DFT results

* amorphous SiO2 surface with a Si-CH3 density of 4.1 nm⁻², (dimethylamino)trimethylsilane adsorbed, 1.45 nm² supercell: transition-state theory on rev-vdW-DF2//r²SCAN+rVV10 (remark: not checked against measurements; one patch of a glass that a learned potential made; the slab may have a lower form) Arrhenius Ea for molecular desorption at 250 °C 0.47 eV, log10 of the molecular desorption rate constant in s⁻¹ at 150 °C 11.6, log10 of the molecular desorption rate constant in s⁻¹ at 250 °C 12.7
* β-Si3N4(0001) with 6.0 OH and 6.0 NH per nm², bis(ethylcyclopentadienyl)ruthenium adsorbed on a full inhibitor layer of bis(dimethylamino)dimethylsilane (bound by SiMe2(NMe2)2 + H* → SiC4H12N* + C2H7N; 2.0 per nm²), less one molecule per cell,, 1.50 nm² cell: transition-state theory on ωB97M-V//r²SCAN+rVV10 (remark: not checked against measurements; the slab has a lower form; with estimated vibrations) Arrhenius Ea for molecular desorption at 250 °C 1.15 eV, log10 of the molecular desorption rate constant in s⁻¹ at 150 °C 4.6, log10 of the molecular desorption rate constant in s⁻¹ at 250 °C 7.2, log10 of the molecular desorption rate constant in s⁻¹ at 350 °C 9.0
* clean (0001) surface of ruthenium, isopropoxodimethylaluminium adsorbed on a full inhibitor layer of bis(dimethylamino)dimethylsilane (bound by SiMe2(NMe2)2 → SiC6H17N2* + ½ H2; 1.9 per nm²), less one molecule per cell,, 1.57 nm² supercell: transition-state theory on optB88-vdW//r²SCAN+rVV10 (remark: not checked against measurements; with estimated vibrations) Arrhenius Ea for molecular desorption at 250 °C 2.04 eV, log10 of the molecular desorption rate constant in s⁻¹ at 150 °C -4.7, log10 of the molecular desorption rate constant in s⁻¹ at 250 °C 0.0, log10 of the molecular desorption rate constant in s⁻¹ at 350 °C 3.1
* bare W(110), (cyclopentadienyl)tris(dimethylamido)hafnium adsorbed on a full inhibitor layer of benzotriazole (bound by benzotriazole → C6H5N3*; 2.0 per nm²), 1.48 nm² cell: transition-state theory on r²SCAN+rVV10 (remark: not checked against measurements; the adsorbed precursor has a lower state, perhaps behind a barrier; with estimated vibrations) Arrhenius Ea for molecular desorption at 250 °C 1.14 eV, log10 of the prefactor of molecular desorption in s⁻¹ at 250 °C 19.1, log10 of the molecular desorption rate constant in s⁻¹ at 150 °C 5.5, log10 of the molecular desorption rate constant in s⁻¹ at 250 °C 8.1, log10 of the molecular desorption rate constant in s⁻¹ at 350 °C 9.9
* a-HfO2 (6.7 OH/nm²), (cyclopentadienyl)tris(dimethylamido)hafnium adsorbed on a full inhibitor layer of iodoethane (bound by EtI → C2H5* + I*; 1.7 per nm²), 1.19 nm² supercell: transition-state theory on r²SCAN+rVV10 (remark: not checked against measurements; one patch of a glass that a learned potential made; with estimated vibrations) Arrhenius Ea for molecular desorption at 250 °C 0.93 eV, log10 of the prefactor of molecular desorption in s⁻¹ at 250 °C 19.1, log10 of the molecular desorption rate constant in s⁻¹ at 150 °C 8.0, log10 of the molecular desorption rate constant in s⁻¹ at 250 °C 10.1, log10 of the molecular desorption rate constant in s⁻¹ at 350 °C 11.5